parallel heterobilayer of CdCl₂ on ZrSe₂ with AbC BcA stacking, stacking order: bottom → top, anions: uppercase, in-plane lattices: strained to match
functional: r2SCAN+rVV10
remark: not checked against measurements
calculated E_gap: 0.85 eV

Ca/Hf co-substituted GaN in the layered hexagonal phase, kept flat, with cation-site fractions of 8.33% and 8.33%, respectively, lattice-matched in plane to wurtzite (0001), biaxially strained by -2%, one SQS supercell (Ga₄₀Ca₄Hf₄N₄₈)
functional: HSE06 on r2SCAN+rVV10 geometries
remark: this method missed its lab check
calculated E_gap (counting any defect levels): 2.81 eV